Calculated properties

At the r²SCAN+rVV10 level, α-Pt2Si(100) on cubic CdSe(100) shows a shortest distance across of 2.44 Å and an interface dipole of -0.733 eV.
At the r²SCAN+rVV10 with HSE06 band edges level, Fm-3m Pt(111) on Cmc21 Si2N2O(100) (remark: this method failed a lab check: a barrier's change between two metals on one substrate) shows an electron barrier of 4.41 eV and a hole barrier of 2.24 eV.
According to r²SCAN+rVV10, tetragonal Sn(100) on pyrite-type PdSb2(110) has a work of separation of 1.53 J/m², a shortest distance across of 2.65 Å and a contact potential of -0.359 eV.
At the r²SCAN+rVV10 with HSE06 band edges level, a PtSeTe/HfSe2 van der Waals heterostructure (remark: unreliable, as it has next to no gap; this method failed a lab check: barrier for holes) shows a hole barrier from the lower sheet into the upper of -0.930 eV.
According to r2SCAN meta-GGA, VRh2 in Pnma has a shear modulus of 75 GPa and a Young's modulus of 205 GPa.
According to r²SCAN+rVV10 with HSE06 band edges, a hexagonal TaB2(10-11)/cubic PbS(100) stack (remark: this method failed a lab check: a barrier's change between two metals on one substrate) has a hole barrier of 0.769 eV.
According to r²SCAN+rVV10, hexagonal SrCuAs(11-20) on hexagonal BN(0001), fit 2 has a work of separation of 0.350 J/m², a shortest distance across of 3.19 Å and an interface dipole of 0.582 eV.
According to r²SCAN+rVV10, cubic BaS(100) on tetragonal CdZnTe2(001) [zincblende (100)] has a work of separation of 0.673 J/m², a shortest distance across of 2.32 Å and an interface dipole of -1.60 eV.
At the r2SCAN meta-GGA level, Ba2CuO2Se in P4/mmm shows a work of adhesion to Pd(001) by r2SCAN of 1.96 J/m².
At the r²SCAN+rVV10 with HSE06 band edges level, W(110) bonded to Ta2O5(111) shows an electron barrier of 1.09 eV. Measurements on W on Ta2O5 (amorphous) find a Schottky barrier for electrons of 0.67 eV (film, effective barrier, bottom interface, CVD Ta2O5 on W, I-V temperature dependence).
At the r²SCAN+rVV10 with HSE06 band edges level, tetragonal GeO2(100) grown on anti-bixbyite Mg3P2(110) shows a valence offset (film less substrate) of -2.76 eV and a conduction offset (film less substrate) of -1.25 eV.
According to r²SCAN+rVV10 with HSE06 band edges, Pm-3m Mg3NF3(100) on P-42m AgIn5Se8(001) has a valence offset (film less substrate) of -0.381 eV and a conduction offset (film less substrate) of 3.92 eV.